| Formula | Space group | Case | Theory | Result |
|---|---|---|---|---|
| TaSe4 | P4/mcc | face: (1 1 0) | r2SCAN+rVV10 | γ_(110) for the most stable termination 0.23 J m-2 |
| W2Mo3Si3 | Ibam | face: (1 1 0) | r2SCAN | γ_(110) for the most stable termination 2.06 J m-2; electron work function ϕ of the (110) facet in its energetically favoured termination 4.81 eV |